DFT results

As2 Ga2 In1 P1 in #156, uniaxial [11-20] strain of +3%, laterally clamped; HSE06 (remark: doubtful: the step to a band edge, which was taken from another method's bands, may not hold here); theoretical energy band gap 0.2 eV
NiAsSe in Immm, on the lattice of NiAsTe; PBEsol; theoretical energy band gap 0.0 eV
3C-SiC in F-43m, +2% biaxial strain in the (111) plane; HSE06@PBE; theoretical energy band gap 2.1 eV [experiment: unstrained SiC (3C, F-43m): band gap = 2.2 eV (bulk)]
KMoO4 in I41/a; AM05; theoretical energy band gap 0.0 eV
wurtzite LiBr in P63mc; r2SCAN; theoretical energy band gap 5.6 eV [experiment: LiBr (NaCl structure, Fm-3m): band gap = 7.6 eV]
Mo7 N8 W1 in #10, uniaxially strained by +3% along [100]; r2SCAN; theoretical energy band gap 0.0 eV
Al1 In2 N3 in #36; HSE06@PBE; theoretical energy band gap 1.4 eV
Nb2 W3 in #69; AM05; theoretical energy band gap 0.0 eV
Fe4 S1 Te3 in #25, +2% biaxial strain parallel to (100), zero out-of-plane strain; PBEsol (remark: doubtful); theoretical energy band gap 0.0 eV
Ga1 In6 Se1 Te6 in #160, biaxially strained by +1% in the (0001) plane; PBEsol; theoretical energy band gap 0.0 eV
rock-salt NbC in Fm-3m, +0.75% biaxial strain in the (001) plane; PBE; theoretical energy band gap 0.0 eV [experiment: unstrained NbC (NaCl type, Fm-3m): band gap = 0 eV (a metal, no gap)]
Al1 Ga2 In1 O6 in #146; GLLB-SC; theoretical energy band gap 4.6 eV